Task: estimate the HSE12s result for Ga₅PAs₃Sb (#160).
Answer: calculated E_gap 0.50 eV

Q: What does DFT-HSE06 give for CsYS₂ (#194)?
A: The calculated E_gap is 3.13 eV.

Task: estimate the DFT-HSE06 result for Ca₄Al₃GaO₁₀ (#12).
Answer: calculated E_gap 5.05 eV

Q: What does r2SCAN+SOC give for Mo3Cu (Immm)?
A: The calculated E_gap is 0.00 eV.

Q: What does DFT-HSE06 give for HfZrAg₂Cu₂Al₂ (#115) (on the lattice of HfZrPd2Cu2Al2)?
A: The calculated E_gap is 0.00 eV.

Q: What does GLLB-SC give for chalcopyrite magnesium germanium diphosphide?
A: The calculated E_gap is 2.52 eV.
When MgGeP2 (sphalerite, F-43m) is measured, the band gap is 2.0 eV.

Q: What does DFT-HSE06 give for SrCa₂LaNi (#123) (-0.75% biaxial strain in the (100) plane)?
A: The calculated E_gap is 0.00 eV.

Q: What does DD-RSH-CAM give for In₂GaAlAs₃P (#8) (+1% biaxial strain in the (001) plane)?
A: The calculated E_gap is 1.26 eV.